DFT results

With r2SCAN+rVV10, we obtain for a Cu_i center in Cd6SnSe8 (F-43m, no. 216) an effective volume of one added copper atom of 19.1 Å^3 and a ΔM_tot of the cell on adding one Cu atom of 0.00 Bohr magnetons. Calculations on a Cu_i center in In4Se5S (I-4m2, no. 119) with r2SCAN+rVV10 yield an effective volume of one added copper atom of 2.9 Å^3 and a ΔM_tot of the cell on adding one Cu atom of 0.00 Bohr magnetons. With r2SCAN, we obtain for interstitial Cu in PbGeO4 (Pbcn) an effective volume of one added copper atom of 24.4 Å^3 and a ΔM_tot of the cell on adding one Cu atom of 1 Bohr magnetons. With r2SCAN, we obtain for a Cu_i center in Mg2Ti3Se8 (P213, no. 198) an effective volume of one added copper atom of 0.1 Å^3 and a ΔM_tot of the cell on adding one Cu atom of 0.90 Bohr magnetons. With r2SCAN, we obtain for interstitial Cu in Li3In17N18 (Pm) an effective volume of one added copper atom of 10.9 Å^3. With r2SCAN+rVV10, we obtain for a Cu_i center in Cd14SnSe16 (Cm, no. 8) an effective volume of one added copper atom of 18.9 Å^3 and a ΔM_tot of the cell on adding one Cu atom of 0.87 Bohr magnetons. Calculations on a Cu_i center in Mg6Ti9N16 (P2/m, no. 10) with r2SCAN yield an effective volume of one added copper atom of -1.2 Å^3. Calculations on interstitial Cu in ZnInSnN3 (Pnnm) with r2SCAN yield an effective volume of one added copper atom of 13.6 Å^3 and a ΔM_tot of the cell on adding one Cu atom of 0.00 Bohr magnetons.